[r²SCAN+rVV10] a free-standing (110) film of 6 cation layers cut from tetragonal (P42/nmc) ZrO2, indexed on a 3.6 × 3.6 × 5.2 Å cell, with 1 × (O replaced by 2 Cl) on each face per 26 Å² cell (remark: not checked against measurements; it may have no barrier to the lower form; only metastable): mean cation Bader charge in cation layer 1 (counted from the face with the higher vacuum level) = 2.57 e, mean cation Bader charge in cation layer 2 (counted from the face with the higher vacuum level) = 2.68 e, mean cation Bader charge in cation layer 3 (counted from the face with the higher vacuum level) = 2.69 e, mean cation Bader charge in cation layer 4 (counted from the face with the higher vacuum level) = 2.69 e, mean cation Bader charge in cation layer 5 (counted from the face with the higher vacuum level) = 2.68 e, mean cation Bader charge in cation layer 6 (counted from the face with the higher vacuum level) = 2.57 e
[r²SCAN+rVV10] freestanding HfO2 membrane with (011) faces and 8 cation layers, derived from the polar oIII polymorph (Pca2_1), polarized along c, with F⁻ adsorbates on the positive surface and fluorine substituted for oxygen on the negative, each at a coverage of 2 per 37 Å² (remark: not checked against measurements; it may have no barrier to the lower form; only metastable): mean cation Bader charge in cation layer 1 (counted from the polarization's positive face) = 2.64 e, mean cation Bader charge in cation layer 2 (counted from the polarization's positive face) = 2.66 e, mean cation Bader charge in cation layer 3 (counted from the polarization's positive face) = 2.65 e, mean cation Bader charge in cation layer 4 (counted from the polarization's positive face) = 2.66 e, mean cation Bader charge in cation layer 5 (counted from the polarization's positive face) = 2.66 e, mean cation Bader charge in cation layer 6 (counted from the polarization's positive face) = 2.66 e